Calculated properties

β-Ge<sub>3</sub>N<sub>4</sub> by PBE0@PBE → calculated electronic band gap 4.16 eV
TiN, film with its surfaces parallel to the (110) planes, around 9 Å in thickness by GGA-PBEsol → calculated electronic band gap 0.00 eV
rhombohedral ordered AlP<sub>0.5</sub>As<sub>0.5</sub>(11-20) surface (R3m), thickness t = 5.9 Å by PBE0@PBE → calculated electronic band gap 1.60 eV
brizziite (NaSbO<sub>3</sub>), (11-20) face, thickness t = 5.3 Å by LDA → calculated electronic band gap 2.25 eV; vs expt.: bulk NaSbO3 (ilmenite, R-3): band gap 3.6 eV
orthorhombic Sc<sub>2</sub>Pt<sub>3</sub>Si<sub>2</sub>(010) surface (Pbam), thickness t = 8.7 Å by r²SCAN → calculated electronic band gap 0.00 eV
rhombohedral BaMgC<sub>2</sub>O<sub>6</sub> (R-3m) by HSE06@PBE → calculated electronic band gap 6.12 eV
monoclinic InAlS<sub>3</sub> (Cm) by HSE → calculated electronic band gap 1.87 eV
Ga2AlAsSb2 (Imm2), (100) surface, 4.3 Å film by HSE06@PBE → calculated electronic band gap 1.37 eV
rhombohedral Al<sub>4</sub>PAsSb<sub>2</sub>(11-20) surface (R3m), thickness t = 10.5 Å by HSE → calculated electronic band gap 1.16 eV
orthorhombic SrSbBr(100) surface (Fdd2), thickness t = 6.2 Å by PBE0@PBE (remark: doubtful: the cells may differ in a second way, such as a distortion that only some of them made, so their differences needn't come from the stated change) → calculated electronic band gap 1.23 eV
LiSbO3 (R-3), (11-20) surface, 7.8 Å film by HSE → calculated electronic band gap 3.80 eV
tetragonal RuPdNiSi<sub>6</sub>(100) surface (I4mm), thickness t = 7.8 Å by GGA-PBE → calculated electronic band gap 0.00 eV
CsCNS (Pnma), (100) surface, 12.3 Å film by HSE06@PBE → calculated electronic band gap 5.15 eV
monoclinic Hg<sub>3</sub>Zn<sub>3</sub>Te<sub>4</sub>Se<sub>2</sub> (Cm) by PBEsol+D3(BJ) → calculated electronic band gap 0.00 eV
monoclinic GeSi<sub>2</sub>O<sub>6</sub> (C2) by HSE06@PBE → calculated electronic band gap 6.48 eV
Ag, film with its surfaces parallel to the (001) planes, thickness of about 8 Å, with substitution of the outermost Ag by Pd by GGA-PBEsol → calculated electronic band gap 0.00 eV
orthorhombic InGaAlP<sub>3</sub> (Imm2) by HSE06@PBE → calculated electronic band gap 2.15 eV
monoclinic ordered WS<sub>1.5</sub>Se<sub>0.5</sub> (Pm) by HSE06@PBE → calculated electronic band gap 1.36 eV
purple plague (Al2Au) (Fm-3m) by LDA → calculated electronic band gap 0.00 eV; vs expt.: band gap 0 eV (a metal, no gap)
ZnSiN2 (P3m1), (11-20) surface, 7.6 Å film by PW91 → calculated electronic band gap 1.07 eV
GaAlPSb (P3m1), (11-20) surface, 6.1 Å film by HSE06+D3(BJ) → calculated electronic band gap 1.03 eV
monoclinic Ga<sub>7</sub>AlSb<sub>2</sub>PAs<sub>5</sub> (Pm) by HSE06@PBE → calculated electronic band gap 0.75 eV
triclinic AlGa<sub>7</sub>C<sub>2</sub>O<sub>8</sub> (P1) by GGA-PBEsol → calculated electronic band gap 2.87 eV
orthorhombic K<sub>2</sub>AgP (Cmcm) by AM05 → calculated electronic band gap 1.16 eV
tetragonal CrAu<sub>4</sub>(110) surface (I4/m), thickness t = 9.2 Å by GGA-PBE → calculated electronic band gap 0.00 eV
rhombohedral Hf<sub>4</sub>CN<sub>3</sub>(11-20) surface (R-3m), thickness t = 6.4 Å by GGA-PBEsol → calculated electronic band gap 0.00 eV
Al4P3As (I212121) by HSEsol → calculated electronic band gap 2.14 eV
monoclinic Ga<sub>2</sub>O<sub>3</sub>(100) surface, thickness t = 5.9 Å by HSE06@PBE → calculated electronic band gap 4.15 eV; vs expt.: bulk Ga2O3 (β, C2/m): optical gap 4.7 eV (single crystal, (100) face, UV transmission)
orthorhombic AlNbO<sub>4</sub> (Cmc2<sub>1</sub>) by WC → calculated electronic band gap 3.12 eV
orthorhombic ordered InTe<sub>0.5</sub>Se<sub>0.5</sub> (Pmn2<sub>1</sub>) by GGA-PBE → calculated electronic band gap 0.64 eV
cubic CsKSnCl<sub>6</sub>(110) surface (F-43m), thickness t = 3.7 Å by WC → calculated electronic band gap 2.89 eV
orthorhombic Rb<sub>2</sub>Cu<sub>2</sub>Ti<sub>2</sub>P<sub>3</sub>N (Fmm2) by rev-vdW-DF2+U → calculated electronic band gap 0.53 eV